Computed values

Ba3Nb2O7 (space group No. 139) / r2SCAN / energy below which phonons contribute half of the electrical resistivity at 77 K: 14 meV
CsRu2As2 (space group No. 139) / r2SCAN / energy below which phonons contribute half of the electrical resistivity at 77 K: 9.5 meV
YAu (space group Cmcm) / PBEsol with spin–orbit coupling / energy below which phonons contribute half of the electrical resistivity at 77 K: 9.5 meV
Nd3Pt2 (space group No. 148) / r2SCAN / energy below which phonons contribute half of the electrical resistivity at 77 K: 7.0 meV
YAuSn (space group No. 186) / PBEsol with spin–orbit coupling / energy below which phonons contribute half of the electrical resistivity at 77 K: 8.4 meV
rock-salt ThC / r2SCAN / energy below which phonons contribute half of the electrical resistivity at 77 K: 14 meV
BaPt2 (space group No. 227) / PBEsol with spin–orbit coupling / energy below which phonons contribute half of the electrical resistivity at 77 K: 10 meV
LaPt2Zn2 (space group No. 139) / PBEsol with spin–orbit coupling / energy below which phonons contribute half of the electrical resistivity at 77 K: 5.5 meV
DyPtSi (space group No. 62) / r2SCAN / energy below which phonons contribute half of the electrical resistivity at 77 K: 11 meV
ordered W0.5Mo0.5 (space group No. 227) / PBEsol with spin–orbit coupling / energy below which phonons contribute half of the electrical resistivity at 77 K: 20 meV
TaW (space group No. 227) / r2SCAN / energy below which phonons contribute half of the electrical resistivity at 77 K: 18 meV
Pd3Bi2S2 (space group No. 199) / PBEsol with spin–orbit coupling / energy below which phonons contribute half of the electrical resistivity at 77 K: 6.6 meV